HSE06 ΔSCF gives a Hf atom (bonded to 6 O at 1.92 to 2.20 Å; 5.3 Å from the defect's centre; 1.2 Å into the monoclinic HfO2 from the interface) at interstitial H (charge +1; 1.5 Å into the amorphous SiO2 from the interface) in a stack of monoclinic HfO2(001) on amorphous SiO2 (remark: atoms' shifts narrowly missed their lab check; one small model of the interface; the frozen core made Hf's shifts 21% too large in test molecules) a core-level Hf 4f binding-energy shift (relative to the mean line inside the monoclinic HfO2 without the defect) of -0.06 eV.
optB88-vdW//rev-vdW-DF2 gives the loss of one H atom from adsorbed CH$_{2}$CHCCH$_{2}$ to the Rh(211) surface, leaving CH$_{2}$CHCCH* and H* (remark: not checked against measurements) a reaction energy (each species adsorbed separately) of -0.41 eV.
rev-vdW-DF2//r²SCAN+rVV10 gives bis(cyclopentadienyl)dimethylhafnium adsorbed on a full inhibitor layer of bis(dimethylamino)dimethylsilane (bound by SiMe2(NMe2)2 + H* → SiC4H12N* + C2H7N; 1.7 per nm²), less one molecule per cell, on a-HfO$_{2}$ (6.7 OH/nm²) (1.19 nm² cell) (remark: not checked against measurements; one patch of a glass that a learned potential made) a molecular adsorption energy (negative if bound) of -1.00 eV.
ωB97X-D3(BJ) gives the gas-phase reaction HfCl4 + cyclo[NHSiH2NHSiH2] → Hf(cyclo[NSiH2NHSiH2])Cl3 + HCl (second reactant: a molecular model of a silazane ring of two Si; surface modeled: silicon nitride) (remark: a structure keeps a stray imaginary mode) a H-N distance (reacting bond in the second reactant) of 1.00 Å and a H-N Mayer bond order (reacting bond in the second reactant) of 0.96.
DD-r²SCAN gives a hydrogen interstitial complexed with a carbon-on-silicon substitution (H$_\text{i}$–C$_\text{Si}$) in β-Si$_{3}$N$_{4}$ [P6$_{3}$/m] (net spin 1 μB at charge -2 and 0 μB at charge -3, in a metastable form at charge -3) (remark: it has rearranged away from the named sites; one charge is never the lowest (negative U); such barriers missed their lab check, and real ones can be far lower) a classical capture barrier from the configuration-coordinate curves (electron capture at charge -2) of 0.00 eV, a Marcus capture barrier (electron capture at charge -2) of 0.00 eV and a Marcus capture barrier (hole capture at charge -3) of 1.17 eV.
B3LYP-D4/C-PCM predicts that the intermediate in the aqueous oxidation of the Si-Si bond of SiH3-SiH3 (a cluster model of silicon) by HO2⁻ (3 further explicit waters, etchant at 1 mol/L, multistep oxidation; at this point: with the bond whole) has a Si-Si distance (bond to the leaving group) of 2.350 Å.
scalar-relativistic Hartree-Fock gives a neutral N atom interacting with a neutral W atom in vacuum (lowest electronic state found, classical scattering by the repulsive part of the potential, by centre-of-mass energy) (remark: not checked against measurements) a momentum-transfer cross section (at 100 eV) of 2.68 Å², a momentum-transfer cross section (at 300 eV) of 1.67 Å², a momentum-transfer cross section (at 1000 eV) of 0.858 Å² and a momentum-transfer cross section (at 3000 eV) of 0.410 Å².
r²SCAN on r²SCAN+rVV10 geometries gives an I atom (in H2ISi; bonded to Si, and to 3 Cu of the surface) of reacted SiH2I2 (split into H2ISi (on Cu) and I (on Cu)) on pristine copper (111) substrate (coverage 1.14 per nm²) (remark: other products may be lower) a Bader charge of I (ground state) of -0.32 e, a Bader charge of I (with the core hole, counting its charge) of 0.03 e and an adsorbate's gain of Bader electrons with the core hole (which overstates the charge transfer) of 0.78.